First-principles data

According to HSE06 on r2SCAN geometries, a Ga atom (bonded to 4 O; 3.64 Å from the defect) at an O vacancy (charge +2; the missing O was bonded to 2 In and 1 Ga; nearest metals In at 2.2 Å, Ga at 2.3 Å, In at 2.4 Å, In at 3.3 Å and Ga at 3.6 Å) in amorphous InGaZnO4 of low density (5.53 g/cm³) (remark: such values missed their lab check; a learned potential made the glass) has a ⁷¹Ga C_Q of 18.4 MHz. According to rev-vdW-DF2//r2SCAN+rVV10, the reaction O-H* + HfCp2Cl2 → O-Hf(C5H5)Cl2* + CpH (HfCp2Cl2 = dichlorobis(cyclopentadienyl)hafnium) at a full inhibitor layer of bis(dimethylamino)dimethylsilane (bound by SiMe2(NMe2)2 + H* → SiC4H12N* + C2H7N; 2.1 per nm²) on OH-terminated amorphous SiO₂ (4.1 OH nm⁻²) (in-plane cell area 1.45 nm²) (remark: not checked against measurements; one patch of a glass that a learned potential made; the slab has a lower form) has a TS energy relative to separated reactants of 1.73 eV, a transition-state energy relative to the adsorbed state of 2.54 eV, a change in transition-state energy on inhibition, inhibited minus uninhibited, most favourable site on each surface of 1.52 eV, an adsorbed-product state energy with respect to the isolated reactants of 1.22 eV and an overall reaction energy, separated reactants to separated products of 0.54 eV. According to transition-state theory on HSE06-D3(BJ)//r2SCAN+rVV10, the reaction SiHCl3(g) → SiCl3* + H* (dissociative adsorption) at the two atoms of one dimer (bare Si and bare Si) on hydrogen-passivated (2×1) reconstruction of the silicon (001) surface, outside the reaction site (in-plane supercell area 2.36 nm²) (remark: r2SCAN+rVV10 missed its lab check on barriers) has a log10[k(800 °C)/s⁻¹], starting from the adsorbed state of 10.6 and a log10[k(1000 °C)/s⁻¹], starting from the adsorbed state of 10.8. At the transition-state theory on r2SCAN+rVV10 level, the reaction N-H* + MoF6 → N-MoF5* + HF (first ligand exchange) on β-Si3N4(0001) with 6.0 NH2 and 6.0 NH per nm² (1.50 nm² cell) (remark: this method missed its lab check on barriers; a lower path may exist) shows a common logarithm of the barrier-crossing frequency per free site, in s⁻¹, from the gas at 1 Torr and 200 °C of 1.4, a common logarithm of the barrier-crossing frequency per free site, in s⁻¹, from the gas at 1 Torr and 300 °C of 1.2, a common logarithm of the barrier-crossing frequency per free site, in s⁻¹, from the gas at 1 Torr and 400 °C of 1.2, a log10[k(100 °C)/s⁻¹], starting from the adsorbed state of 0.1, a log10[k(200 °C)/s⁻¹], starting from the adsorbed state of 2.7 and a log10[k(300 °C)/s⁻¹], starting from the adsorbed state of 4.5. At the r2SCAN+rVV10//rev-vdW-DF2 level, the bond scission of adsorbed HCOOH that gives CHOH* and O* on molybdenum (321) (remark: the same calculation in rev-vdW-DF2 missed its lab check) shows a forward activation barrier from the adsorbed reactant of 0.44 eV and a saddle-point energy with respect to the gaseous reactant of -1.60 eV. According to r2SCAN ΔSCF on r2SCAN+rVV10 geometries, a C atom (in CO; bonded to O, and to 3 Cu of the surface) of reacted Fe(CO)5 (split into C4FeO4 (on Cu) and CO (on Cu)) on bare Cu(111) slab (coverage 1.14 × 10¹⁴ cm⁻²) (remark: not checked against measurements; other products may be lower) has a core-level C 1s binding-energy shift (relative to C bonded to O and Fe in gaseous Fe(CO)5, the mean over its unlike such atoms, after adding the adsorbate-free surface's work function) of -3.45 eV, an initial-state part of the C 1s shift (relative to C bonded to O and Fe in gaseous Fe(CO)5, the mean over its unlike such atoms, after adding the adsorbate-free surface's work function) of -0.01 eV and a final-state (screening) part of the C 1s shift (relative to C bonded to O and Fe in gaseous Fe(CO)5, the mean over its unlike such atoms, after adding the adsorbate-free surface's work function) of -3.44 eV. According to ωB97M-V/C-PCM//B3LYP-D4, the formation of [SiH₂(OH)(OBH₃)]⁻ and H₂O from [SiH₂(OH)(BH₃)]⁻ and H₂O₂ in aqueous solution (1 mol dm⁻³ in pure water, undissociated forms, no explicit solvent) (remark: checked against only a few measurements) has a free-energy change ΔG from reactants to products at 25 °C of -475.6 kJ/mol. According to HSE06 ΔSCF on r2SCAN+rVV10 geometries, a C atom (bonded to 3 H and C) of intact adsorbed acetic acid on p(2×2) asymmetric-dimer reconstruction of clean Ge(100) (coverage 0.78 × 10¹⁴ cm⁻²) (remark: less sure, as electrons probably drifted into a level that the hole pulls down) has a BE(C 1s) relative to E_vac of the surface prior to adsorption (single-line experimental calibration) of 291.19 eV. According to rev-vdW-DF2//r2SCAN+rVV10, the etch step *NiCl + *Cl → NiCl2(g) (the Ni is an adatom, and takes Cl from the terrace) on NiAl(110) with 6.5 Cl per nm² on its terrace (0.92 nm² cell) (remark: not checked against measurements) has an activation energy barrier of 0.18 eV. At the r2SCAN on r2SCAN+rVV10 geometries level, an N atom (bonded to 2 C and Ti) of intact adsorbed Ti(NMe2)4 on bare Ru(0001) slab (coverage 0.99 × 10¹⁴ cm⁻²) shows a N Bader charge (ground state) of -1.22 e. At the harmonic transition-state theory on RPBE//rev-vdW-DF2 level, the reaction SiClOC(CH3)(CHC(CH3)(O))* → SiOC(CH3)(CHC(CH3)(O))* + Cl* on Si-terminated PtSi(011) (axes b < a < c) shows a decadic logarithm of the forward rate coefficient in s⁻¹ at 200 °C of 6.7, a decadic logarithm of the forward rate coefficient in s⁻¹ at 300 °C of 7.7, a decadic logarithm of the forward rate coefficient in s⁻¹ at 400 °C of 8.4 and a log10 of the reverse rate constant in s⁻¹ at 300 °C, per site at unit coverages of 7.3. At the LAK on r2SCAN geometries level, an In atom (bonded to 4 O; to 5 O without the defect; 2.58 Å from the defect) at an O vacancy (charge +2; the missing O was bonded to 4 In; nearest metals In at 2.1 Å, In at 2.4 Å, In at 2.5 Å, In at 2.6 Å and Zn at 3.7 Å) in amorphous In-Ga-Zn-O (In:Ga:Zn = 5:1:3) (remark: such values missed their lab check, which had only other elements; a learned potential made the glass) shows a ¹¹⁵In nuclear quadrupole coupling constant (C_Q) of 320 MHz. At the r2SCAN+rVV10 level, the reaction MoCl5 → MoCl4* + Cl* at a full inhibitor layer of aniline (bound by aniline + OH* → C6H6N* + H2O; 4.5 per nm²) on OH-terminated amorphous Al₂O₃ (7.2 OH nm⁻²) (in-plane cell area 1.11 nm²) (remark: not checked against measurements; a structure isn't fully relaxed; from a constrained structure, not a true saddle; one patch of a glass that a learned potential made; the slab has a lower form) shows a TS energy relative to separated reactants of 2.88 eV, a transition-state energy relative to the adsorbed state of 3.52 eV and a change in transition-state energy on inhibition, inhibited minus uninhibited, most favourable site on each surface of 4.64 eV. At the r2SCAN+rVV10 level, the reaction O-H* + HfCp2Cl2 → O-Hf(C5H5)2Cl* + HCl (HfCp2Cl2 = dichlorobis(cyclopentadienyl)hafnium) at a full inhibitor layer of acetic acid (bound by AcOH + OH* → C2H3O2* + H2O; 6.7 per nm²), less one molecule per cell, on OH-terminated amorphous HfO₂ (6.7 OH nm⁻²) (in-plane cell area 1.19 nm²) (remark: a surface atom is drawn up, over an unknown barrier; an unconfirmed saddle; one patch of a glass that a learned potential made) shows a dTS(H–Cl), reacting atoms of 1.30 Å, a dTS(Hf–O), reacting atoms of 1.97 Å, a dTS(O–H), reacting atoms of 2.31 Å and a dTS(Hf–Cl), reacting atoms of 3.98 Å. According to optB88-vdW//rev-vdW-DF2, H₂(ads) → 2 H(ads) on Pt(111) (remark: not checked against measurements) has an energy of reaction with all species adsorbed separately of -0.69 eV. At the HSE06 hybrid DFT level, an N dangling bond (back-bonded to two Ga and one Al) near the Al₂O₃/Al₀.₂₅Ga₀.₇₅N(0001) interface (d = 1.3 Å into Al₀.₂₅Ga₀.₇₅N, interface 2: N-polar Al₀.₂₅Ga₀.₇₅N(0001̄)/Al₂O₃) (remark: one site in one model) shows a net magnetic moment (spin only) in charge state -1 of 0.00 Bohr magnetons, a nearest-neighbor distance of the N atom, to Al, charge state -1 of 1.809 Å and an IAO charge on the nitrogen atom (q = -1) of -0.99 e.